Computed values

| crystal | space group | case | theory | average Fermi velocity [×10⁵ m/s] |
|---|---|---|---|---|
| Heusler ScCu₂In | Fm3̄m, no. 225 | r²SCAN geometry | r2SCAN+SOC | 6.79 |
| nickel telluride (Ni₃Te₂) | P2₁/m, no. 11 | crystal structure from r2SCAN, cell edges b, a, c in order of increasing length | r2SCAN | 3.26 |